Calculated properties

[r²SCAN+rVV10] bare AlN (101̄0) substrate, surface N atom (bonded to 3 Al, and to Al of the adsorbate; level with the adsorbate-free surface's top heavy atom; one of 2 alike) beside reacted AlMe3 (split into C2H6Al (on Al and N) and CH3 (on Al)), 1.08 nm⁻² coverage (remark: other products may be lower): shortest bond length N-Al = 1.85 Å, longest bond length N-Al = 1.89 Å, bond length N-Al (to the adsorbate) = 1.92 Å